Simulation summary

Sc$_6$MnGa$_5$ (Immm), zirconium dopant on a scandium site (next to 6 Ga, 2 Mn and 6 Sc), sublattice concentration 1/12; r2SCAN+SOC; density of states within about 0.4 eV of the Fermi level 0.359 states/eV per atom
Ba$_2$SrAlO (P4/mmm); LDA; density of states within about 0.4 eV of the Fermi level 0.668 states/eV per atom
TiTaIr$_2$ (P4/mmm), niobium dopant on a tantalum site, sublattice concentration 1/8; HISS; density of states within about 0.4 eV of the Fermi level 0.200 states/eV per atom
YPd$_3$Au$_4$ (C2/m), neutral yttrium on the palladium site (next to 8 Au and 4 Pd), 32 atoms per supercell; r²SCAN; density of states within about 0.4 eV of the Fermi level 0.402 states/eV per atom
Sc3Ga (Pm-3m), neutral O interstitial, 32-atom cell; r²SCAN; density of states within about 0.4 eV of the Fermi level 1.193 states/eV per atom
Cd$_6$S$_5$Se (Pmmm); PBEsol; density of states within about 0.4 eV of the Fermi level 0.223 states/eV per atom
Y5S7 (C2/m); r2SCAN+rVV10; density of states within about 0.4 eV of the Fermi level 0.159 states/eV per atom
HfVS$_2$Se$_2$, tellurium dopant on a selenium site (next to 2 Hf and 1 V) in a sheet, sublattice concentration 1/12; r²SCAN; density of states within about 0.4 eV of the Fermi level 0.366 states/eV per atom; spin polarisation near the Fermi level 69.95 %; net spin moment of the cell 6.62 μB; largest spin moment on one atom 1.396 μB
Y$_6$RhTe$_2$ (P31m), sulfur dopant on a tellurium site, sublattice concentration 1/6; r2SCAN+SOC; density of states within about 0.4 eV of the Fermi level 0.938 states/eV per atom
MgCr$_5$S$_8$ (I$\bar{4}$m2); TM; density of states within about 0.4 eV of the Fermi level 0.296 states/eV per atom; spin polarisation near the Fermi level 98.03 %; largest spin moment on one atom 3.503 μB
D024 TiPt$_3$ (P6$_3$/mmc); MS0; density of states within about 0.4 eV of the Fermi level 0.475 states/eV per atom
Mg$_5$La$_6$Ag (Cmmm); PBEsol; density of states within about 0.4 eV of the Fermi level 1.021 states/eV per atom; shear modulus (Hill average) 19.82 GPa; Young's modulus (Hill average) 50.88 GPa; Poisson's ratio (Hill average) 0.284; longitudinal speed of sound in a polycrystal 3.613 km/s; transverse speed of sound in a polycrystal 1.985 km/s